Calculated properties

NbN (I41md)
functional: PET-OMat-S (machine-learned potential)
frequency of the lowest Γ-point optical mode (negative values denote imaginary frequencies): 201.7 cm-1

orthorhombic W2In2GaC (Amm2, #38)
functional: MACE-MPA-0 (machine-learned potential)
frequency of the lowest Γ-point optical mode (negative values denote imaginary frequencies): 14.44 cm-1

trigonal IrCo2Si6 (P-3m1, #164)
functional: SevenNet-0 (machine-learned potential)
frequency of the lowest Γ-point optical mode (negative values denote imaginary frequencies): 26.03 cm-1

tetragonal Bi2OTeCl2 (P-4m2, #115)
functional: SevenNet-l3i5 (machine-learned potential)
frequency of the lowest Γ-point optical mode (negative values denote imaginary frequencies): -190.8 cm-1

trigonal GaAl2As3 (P3m1, #156)
functional: DFT (PBEsol)
frequency of the lowest Γ-point optical mode (negative values denote imaginary frequencies): 60.40 cm-1

hexagonal VTiC2 (P-6m2, #187)
functional: PET-OMat-S (machine-learned potential)
frequency of the lowest Γ-point optical mode (negative values denote imaginary frequencies): 297.6 cm-1

4H-Ge (P63/mmc, #194), +2.25% equibiaxial strain in (0001)
functional: GFN1-xTB (tight binding)
frequency of the lowest Γ-point optical mode (negative values denote imaginary frequencies): 41.66 cm-1

Sc2InGaS6 (R3)
functional: DFT (PBEsol)
frequency of the lowest Γ-point optical mode (negative values denote imaginary frequencies): 77.69 cm-1

half-Heusler TiCoSb, -2% equibiaxial strain in (111)
functional: DFT (PBEsol)
frequency of the lowest Γ-point optical mode (negative values denote imaginary frequencies): 244.5 cm-1
⟨ε∞⟩: 19.61
long-wavelength refractive index n∞ averaged over polarisation directions: 4.429

orthorhombic TaTiSi2 (Cmmm, #65), +1.6% equibiaxial strain in (010)
functional: DFT-LDA
frequency of the lowest Γ-point optical mode (negative values denote imaginary frequencies): 38.37 cm-1

hexagonal WMoSe2Te2 (P-6m2, #187), +2.4% equibiaxial strain in (0001)
functional: rev-vdW-DF2
frequency of the lowest Γ-point optical mode (negative values denote imaginary frequencies): 23.82 cm-1

orthorhombic TiGeO4 (Cmmm, #65), under 2.5 GPa pressure
functional: DFT (PBEsol)
frequency of the lowest Γ-point optical mode (negative values denote imaginary frequencies): 122.9 cm-1